Calculated properties

YZr2Rh3 in P4/mmm by DFT-PBEsol -> density of states within about 0.2 eV of the Fermi level 0.801 states/eV per atom
WAu2 in Immm by PBEsol+SOC (remark: doubtful) -> density of states within about 0.2 eV of the Fermi level 1.118 states/eV per atom
TaRe3 in P2/m by SCAN -> density of states within about 0.2 eV of the Fermi level 0.784 states/eV per atom, mean Fermi velocity 5.779 10⁵ m/s
Pt5Sn2 in P4/mmm by DFT (LDA) -> density of states within about 0.2 eV of the Fermi level 0.202 states/eV per atom
ScNiAl2 in Cmcm by vdW-DF-C09 -> density of states within about 0.2 eV of the Fermi level 0.432 states/eV per atom
PtTe in P6_3/mmc by DFT-HSE06 -> density of states within about 0.2 eV of the Fermi level 0.468 states/eV per atom, mean Fermi velocity 7.036 10⁵ m/s
Nb7Au in P4/mmm, at 8 GPa by DFT-PBEsol -> density of states within about 0.2 eV of the Fermi level 0.854 states/eV per atom
Sr2CaMg3 in P4/mmm by OFR2 -> density of states within about 0.2 eV of the Fermi level 0.901 states/eV per atom
Cu2PtAl3 in Cmmm by DFT-r2SCAN -> density of states within about 0.2 eV of the Fermi level 0.248 states/eV per atom
Ba2AuTlO4 in P4/mmm, on the lattice of Ba2AuInO4 by DFT-r2SCAN -> density of states within about 0.2 eV of the Fermi level 0.030 states/eV per atom
L12 Fe3Pt in Pm-3m by DFT (LDA) -> density of states within about 0.2 eV of the Fermi level 1.492 states/eV per atom, mean Fermi velocity 3.689 10⁵ m/s, largest spin moment on one atom 0.000 μB, spin polarisation near the Fermi level -34.45 %; vs experiment: ordered moment 2.7 μB (Cu3Au type, for Fe, 4.2 K, atomically ordered)
Ta3MoO6 in R3, at the lattice parameters of V3MoO6 by LDA+U -> density of states within about 0.2 eV of the Fermi level 0.538 states/eV per atom